DFT results

Calculations on tetragonal Ta₄Ni (space group I4/m) with MACE-MPA-0 (machine-learned potential) yield a C44 of 46.78 GPa, a VRH Poisson's ratio of 0.397, a polycrystalline longitudinal sound velocity of 3.910 km/s, a S-wave velocity of the polycrystalline material of 1.615 km/s and a θD^el of 212.9 K.

Calculations on NbTa7 (space group P4/mmm) with MACE-MPA-0 (machine-learned potential) yield a Hill shear modulus of 32.37 GPa, a Hill-averaged Young's modulus of 92.05 GPa, a C11 of 238.9 GPa, a C12 of 175.3 GPa, a C13 of 173.8 GPa and a C33 of 237.9 GPa.

Calculations on rhombohedral Y₄Ru₂NiGa (space group R3̄m) with SevenNet-0 (machine-learned potential) yield a C44 of 27.65 GPa, a VRH Poisson's ratio of 0.366, a polycrystalline longitudinal sound velocity of 4.180 km/s, a S-wave velocity of the polycrystalline material of 1.921 km/s and a θD^el of 235.8 K.

Calculations on monoclinic ordered Zr₀.₈Ti₀.₂S (space group C2/m) with r2SCAN yield a calculated density of 4.964 g/cc, a mean nearest-neighbour (NN) spacing of 2.475 Å, a unit-cell parameter a of 11.19 Å, a unit cell dimension b of 5.132 Å, a length of lattice vector c of 7.027 Å and a β (conventional cell) of 108.2 degrees.

Calculations on AgCuAuI2Br2 (space group Aem2) with LDA (remark: doubtful: it includes the strain energy of another functional's geometry) yield an energy difference ΔE with respect to the C2 ordered configuration of 6.691 meV/atom.

With PBEsol, we obtain for triclinic Ir₄Al₅ (space group P1̄) (remark: doubtful: it relaxed to a cell whose proportions differ from the given one's by over 8%) a formation energy from the elements of -0.6 eV/atom.

Calculations on SnP2 (space group Pa-3) with r2SCAN yield a calculated density of 4.747 g/cc, a mean nearest-neighbour (NN) spacing of 2.317 Å, a unit-cell parameter a of 6.323 Å and a mean bond length between the Sn site and its 6 nearest neighbours of 2.691 Å.

Calculations on cubic YNi₄Cd (space group F4̄3m) (-0.5% biaxial strain in the (001) plane) with PET-OMat-S (machine-learned potential) yield an atomic volume of 14 A^3/atom.